## PbGd15O24 in R-3
r2SCANh results
energy gap at the r²SCANh level: 2.07 eV
difference between the direct and fundamental band gaps (r2SCANh): 0.12 eV

## Li2Ni5O6 in P-3m1
r2SCAN+U+rVV10 results
shear modulus G: 89 GPa
modulus of elasticity: 222 GPa